First-principles data

Crystal	Space group	System	Theory	Remark	Highest phonon wavenumber at q = 0 (without LO–TO splitting) [1/cm]	observed
rhombohedral ordered GaP0.2As0.6Sb0.2	R3m	-	GFN1-xTB (tight binding)	without LO-TO splitting	313	-
cubic ScAlRh2	Fm-3m	with the lattice vectors of ScZrRh2	PBEsol	without LO-TO splitting	232	-
Zr2CSn MAX phase	P63/mmc	-	r2SCAN	without LO-TO splitting	551	-
CsCl-type ruthenium monosilicide	-	uniaxially strained by -1.2% along [111]	r2SCAN	without LO-TO splitting	266	-
SbGa3NAs3	Pm	-	r2SCAN	without LO-TO splitting	570	-
NbSnSSe3	P3m1	-	r²SCAN+D3(BJ)	without LO-TO splitting	333	-
trigonal TiWVC3	P3m1	-	SevenNet-l3i5 (machine-learned potential)	without LO-TO splitting	690	-
cubic RhPdCuAl	F-43m	under 6 GPa pressure	HSE06	without LO-TO splitting	296	-
hexagonal W3Te4	P63/m	with the lattice vectors of Nb3Te4	PET-MAD-S 1.6 (machine-learned potential)	without LO-TO splitting	210	-
monoclinic Ba2N2H	C2/c	under biaxial strain of +1% in the (001) plane	SevenNet-0 (machine-learned potential)	without LO-TO splitting	1330	-
Cs3TlF4	R3m	-	PET-MAD-S 1.6 (machine-learned potential)	without LO-TO splitting	226	-
3R graphite (carbon)	-	-	GFN1-xTB (tight binding)	without LO-TO splitting	1501	C (diamond, Fd-3m): highest zone-centre phonon = 1332 cm⁻¹ (single crystal, Raman)